First-principles data

| Formula | Functional | Remark | Minimum adatom–Al distance in the ground-state adsorption geometry [Å] | zad − z_top(clean) at the lowest-energy site [Å] | Size of the adatom's Hirshfeld spin moment at its lowest-energy binding site [μ_B] |
|---|---|---|---|---|---|
| a single Mo adatom on Al(111) with Zr in a quarter of its top layer | r2SCAN+rVV10 | the adatom is metastable, as it's lower once it enters or rearranges the surface; functionals disagree on its spin; the added element's arrangement is assumed | 2.62 | 1.73 | 3.74 |